Calculated properties

Formula	Space group	System	Method	Remark	Result
Li4Ba3Bi4	C2/m	neutral Ba interstitial, 33-atom cell, from the pure elements	DFT-r2SCAN	-	formation enthalpy 0.72 eV
Ti$_{2}$GaSi$_{3}$	Amm2	-	DFT-PBEsol	-	volume per atom 14.4 Å³/atom
HfTaB4	P6/mmm	Zr substituting for Hf, 1 in 4	MACE-MPA-0 (machine-learned potential)	-	ΔE$_{sub}$ 0.08 eV
In3Ga5Se6S2	P3m1	neutral S-on-In antisite (site 1 of 3), 48-atom cell, from the pure elements	PET-OMAD-S+D3(BJ) (machine-learned potential)	-	formation enthalpy 1.77 eV
Ge$_{11}$Si	P1	neutral germanium vacancy (V$_\text{Ge}$) (site 2 of 6), 36-atom cell	DFT-HSE06	doubtful	net magnetic moment of the simulation cell (spin only) 0.250 Bohr magnetons; maximum local spin moment 0.116 Bohr magnetons
Ti$_{2}$Te$_{2}$P	R$\bar{3}$m	atomically thin sheet, 2 layers	r²SCAN+D3(BJ)	-	density of electronic states g(E) within roughly 0.2 eV on either side of the Fermi level 0.392 states/eV per atom
Ca$_{2}$TeCl$_{2}$ (11$\bar{2}$0)	P$\bar{3}$m1	9.0 Å film	DFT-r2SCAN	-	calculated lowest direct bandgap 3.175 eV
silica (SiO$_{2}$)	Cmc2$_{1}$	nitrogen substitutional on oxygen (N$_\text{O}$) (site 2 of 5), 1 in 16	TM	doubtful: it includes the strain energy of another functional's geometry	ΔE$_{sub}$ 5.05 eV
Sc$_{2}$FeAl$_{4}$Ge$_{2}$	I4/mmm	-	r²SCAN+rVV10	-	density of electronic states g(E) within roughly 0.2 eV on either side of the Fermi level 0.425 states/eV per atom
MgAl$_{2}$GeN$_{4}$	I$\bar{4}$2m	-	DFT-r2SCAN	-	lattice constant a 4.501 Å; cell parameter along the c axis 8.716 Å
RuGeSi (100)	P4/nmm	10.2 Å film	WC	-	calculated energy gap 0.00 eV
Ti$_{2}$RuPt$_{5}$	Pbam	neutral platinum vacancy (V$_\text{Pt}$) (site 3 of 3), 32-atom cell	DFT-r2SCAN	-	average outward displacement of the defect's nearest neighbors -0.059 Å; largest atomic shift in the host crystal 0.116 Å